F-43m CdS(110) on I-42d CuGaS2(110) by r2SCAN+rVV10 => work of separation 0.52 J/m2, shortest interfacial contact distance 2.36 Å, potential step due to the interface dipole -0.21 eV